Calculated properties

crystal  case  method  remark  VBM at Γ relative to the vacuum level above [eV]  VBM weight on layer 1 from the bottom [%]  VBM weight on layer 2 from the bottom [%]  E_CBM at K w.r.t. the vacuum above the top surface [eV]  projected weight of the lowest-energy conduction band state on layer 1 from the bottom [%]  projected weight of the lowest-energy conduction band state on layer 2 from the bottom [%]
bilayer WSSe with the S–S interface (Se–W–S/S–W–Se) and AbA BcB stacking  P_⊥ = 4 GPa, sites bottom → top, anions uppercase  HSE06 on r2SCAN+rVV10 geometries  not checked against measurements  -4.705  46  54  -3.428  100  0.00